Calculated properties

formula & symmetry & system & method & remark & result \\
\hline
gaseous ZnEt(OSiMe3)⁺ & - & doublet, cation of: ethyl(trimethylsiloxo)zinc & ωB97X-D3(BJ) & - & Hirshfeld charge of the zinc atom 0.62 e; Hirshfeld fragment charge of C2H5 -0.09 e; Hirshfeld charge on the trimethylsiloxo ligand 0.47 e; Hirshfeld N$_{α}$ − N$_{β}$ for the Zn atom 0.01; ethyl group Hirshfeld spin population 0.00; Hirshfeld spin population on the trimethylsiloxo ligand 0.99 \\
dangling bond on an As atom back-bonded to one As, one Ga and one In, near the interface between Al$_{2}$O$_{3}$ and In$_{0.5}$Ga$_{0.5}$As(001) terminated by As & - & 1.4 Å into the In0.5Ga0.5As from interface 2, the lower As-terminated (001) face of In0.5Ga0.5As against Al2O3, total charge +1, reaction: As-H + H in a bond of the channel → bare As + H2 & HISS & one path at one site in one model; the bonds that change differ from those named; an end point may not be fully relaxed; the path dips below its end; the products have a lower arrangement; not checked against measurements & FS energy vs. bare neutral DB, H$_{2}$(g) and a hole at the In$_{0.5}$Ga$_{0.5}$As VB edge 0.11 eV \\
Si2N2O & Cmc21 & Cr on Si's site, in its lowest form at each charge & DD-r2SCAN & the supercell may bias an open shell's anisotropy; not checked against measurements & strain derivative of the formation energy in charge state 0 under tensile biaxial strain in the (001) plane -103 meV/%; slope of defect formation energy vs. axial tensile strain, uniaxial stress in the [100] direction, q = 0 -61 meV/% \\
tBuNH2 adsorbed on bare anatase TiO2(101) & - & coverage 0.86 per nm², intact & HSE06-D3//r2SCAN+rVV10 & - & adsorption energy E$_{ads}$ (negative = exothermic) -1.63 eV \\
additional aluminum atom in the amorphous W$_{36}$Si$_{14}$N$_{50}$ matrix & - & initially placed in the largest voids and relaxed, averaged over sites & RPBE on r2SCAN geometries & the same calculation in r2SCAN missed its lab check; a learned potential made the glass; the glass settled further at some sites; single hops understate the barrier to diffusion & migration barrier of the lowest-energy single hop, relative to its starting site 1.20 eV; transition-state solution energy for the easiest hop, relative to bulk aluminum 0.45 eV \\
dissociation of adsorbed CO into adsorbed C and O atoms on the Co/Si-terminated CoSi$_{2}$(110) surface & - & - & harmonic transition-state theory on r2SCAN+rVV10//rev-vdW-DF2 & the same calculation in rev-vdW-DF2 missed its lab check on barriers; a much lower path may exist & log10 k$_{f}$(200 °C) in s⁻¹ -10.3; log10 k$_{f}$(300 °C) in s⁻¹ -6.5; log10 k$_{f}$(400 °C) in s⁻¹ -3.8; base-10 logarithm of the per-site reverse rate constant in s⁻¹ at 300 °C and unit coverages -8.5; log10 of the reactive sticking coefficient at 300 °C -6.6 \\
low-density non-crystalline InGaZnO$_{4}$ (mass density 4.75 g/cm³) & - & Ga atom (bonded to 4 O at 1.82 to 1.89 Å), defect-free, melt-quenched sample 2 & LAK on r2SCAN geometries & such values missed their lab check; a learned potential made the glass & ⁷¹Ga quadrupole coupling constant (C_Q) 16.2 MHz \\
supported Pt_3 cluster on bare WC(0001), W-terminated & - & no chemical reaction with the support & DFT-PBEsol & the same calculation in r2SCAN+rVV10 missed its lab check & energy of the heaped or upright form less the flat-lying form 2.55 eV \\
(10$\bar{1}$4)-oriented NiCl$_{2}$ surface & - & ligand transfer Cl* + HI → I* + HCl, which hands I to a top Ni atom (originally bonded to 5 Cl), 1.44 nm^2 surface supercell & transition-state theory on RPBE//r2SCAN+rVV10 & r2SCAN+rVV10 missed its lab check on barriers; the saddle may be that of another motion & log10 of the rate per vacant site in s⁻¹ for barrier crossing from the gas phase, 1 Torr and 150 °C -5.0; log10 of the rate per vacant site in s⁻¹ for barrier crossing from the gas phase, 1 Torr and 250 °C -3.6; log10 of the rate per vacant site in s⁻¹ for barrier crossing from the gas phase, 1 Torr and 350 °C -2.7 \\
the reaction AlClI3* → AlI3* + Cl* on Al-terminated γ-TiAl(110) & - & - & harmonic transition-state theory on optB88-vdW//rev-vdW-DF2 & the same calculation in rev-vdW-DF2 missed its lab check on barriers; a bond is so stretched that an adsorbate may be little more than its pieces; the saddle has no imaginary mode on a rigid slab; a reactant or product has no intact minimum; further bonds break past the saddle & log10 k$_{f}$(200 °C) in s⁻¹ 11.9; log10 k$_{f}$(300 °C) in s⁻¹ 12.0; log10 k$_{f}$(400 °C) in s⁻¹ 12.0 \\
elementary step acac* + N$_{2}$H$_{4}$* -> Hacac* + NH$_{2}$NH* on the Ru(0001) surface & - & Hacac: acetylacetone (enol), acac: acetylacetonate & r2SCAN+rVV10//rev-vdW-DF2 & the same calculation in rev-vdW-DF2 missed its lab check; close to its periodic image, so may depend on the cell's size; a lower minimum lies just before the saddle & activation energy relative to the separately adsorbed reactants 0.23 eV \\
gas-phase reaction Cd(OEt)2 → Cd(OH)(OEt) + C2H4 & - & - & ωB97M(2)//PBE0-D3(BJ) & not checked against measurements & ΔH‡ (298 K), one step 244.1 kJ/mol \\
gas-phase dissociative ionization e⁻ + Si(vinyl)F → Si(vinyl) + F⁺ + 2 e⁻ & - & - & r2SCAN-D4//ωB97X-D3(BJ) & not checked against measurements & thermochemical threshold at 0 K 23.63 eV \\
one F atom replacing one O atom in amorphous In-Ga-Zn oxide (In:Ga:Zn atomic ratio 3:1:1) & - & O site, original bond lengths 1.87 Å (Ga) and 2.18, 2.25, 2.30 Å (In) & DD-PBE0 & a learned potential made the glass; not checked against measurements; one site in one model & reaction energy for filling the oxygen vacancy with ½F$_{2}$ (charge state 0 → +1, Fermi level at the CBM, negative if favorable) -4.09 eV; reaction energy for filling the oxygen vacancy with ½F$_{2}$ (charge state +2 → +1, Fermi level at the CBM, negative if favorable) -4.96 eV \\
aqueous In-O scission with H$_{2}$PO$_{4}$⁻ as the etching species (In(OH)$_{2}$(H$_{2}$O)-OIn(OH)$_{2}$(H$_{2}$O) cluster for In$_{2}$O$_{3}$) & - & 1 M etchant, 3 more waters treated explicitly, bond from the metal to the incoming group forms first & ωB97M-V/SMD//B3LYP-D4 & this method missed its lab check; includes the metal's uptake of water; the metal may hold too few waters; forms with a further bridge, which can be much lower, were left out & product-complex free energy at 25 °C, referenced to the free reactants -50.2 kJ/mol \\
Q³ α-cristobalite SiO$_{2}$(101) surface (4.9 SiOH nm⁻²) & - & band of the O-H stretch of weakly hydrogen-bonded OH bonded to Si (one mode per cell) at the reacting site after the step O-MoCl4* + H2O → O-MoCl3(OH)* + HCl (earlier: MoCl5 binds at O-H and loses Cl as HCl), supercell cross-section 1.6 nm² & rev-vdW-DF2 & not checked against measurements; the product may have lower forms & absolute IR intensity A per cell (E-field perpendicular to the surface) 84 km/mol \\